{"compound": "CHC(O)CFO on Cu(111)", "method": "rev-vdW-DF2", "shortest C-Cu distance (adsorbate C, surface Cu) [Å]": 2.03, "shortest O-Cu distance (adsorbate O, surface Cu) [Å]": 1.97, "intramolecular C–H bond length of the adsorbed species [Å]": 1.10, "longest C–C bond in the adsorbed species [Å]": 1.52, "maximum C–O bond distance in the adsorbate [Å]": 1.28, "intramolecular C–F bond length of the adsorbed species [Å]": 1.35}